Simulation summary

crystal	space group	functional	remark	enthalpy of mixing ΔH_mix from the P-1 end members CsSe3 and RbSe3 [meV atom⁻¹]
triclinic Cs3RbSe12	P1	MS-B86bl	doubtful: it includes the strain energy of another functional's geometry	1.063